DFT results

The (10-10) surface of Y3Ru4Al12 (P63/mmc) was studied in RPBE (remark: on the YAl2 side of (10−10), next to Al, Ru and Y), where its RPBE dissociative adsorption energy of N$_{2}$ (adjacent fragments) equals -1.23 eV.

the (11-20) Rh$_{3}$Sc$_{4}$Sn surface (R-3m, No. 166) was studied in RPBE (remark: on (11−20), next to Rh and Sc), where its RPBE dissociative adsorption energy of N$_{2}$ (adjacent fragments) equals -0.58 eV.

Within RPBE, the (10-12) Co$_{3}$GaZr$_{2}$ surface (P6$_{3}$/mmc, No. 194) (remark: on (10−12), next to Co and Zr) is found to have a RPBE dissociative adsorption energy of N$_{2}$ (adjacent fragments) of -1.65 eV.

Within RPBE, the (110) AlRu$_{2}$Zr surface (Fm-3m, No. 225) (remark: on (110), next to Al, Ru and Zr) is found to have a RPBE dissociative adsorption energy of N$_{2}$ (adjacent fragments) of -1.10 eV.